Simulation summary

DFT-PBEsol gives B11 TiAg in #129 (remark: doubtful) a density of states within about 0.2 eV of the Fermi level of 0.564 states/eV per atom and a mean Fermi velocity of 2.446 10⁵ m/s.
DFT-r2SCAN predicts that substitutional zirconium on the iridium site (ZrIr) in D019 MoIr₃ (x_Zr = 8.33%) has a lattice constant a of 5.538 Å, a lattice constant c of 4.444 Å, a mean distance from the doped site to its 12 nearest neighbours of 2.785 Å and a change in volume per atom of 2.664 %.
DFT (LDA) predicts that a neutral vacant sulfur site (VS) (site 1 of 2) in rhombohedral In₃Se₂S₂ in #160 (28-atom supercell, referenced to the pure elements) (remark: doubtful: it includes the strain energy of another functional's geometry) has a defect formation energy of 1.75 eV.
BEEF-vdW predicts that a (100) film of Pt2Pd2Sn (about 9 Å thick ({100} on the underlying tetragonal axes), with Cu for the outermost Pd) has a calculated band gap of 0.00 eV.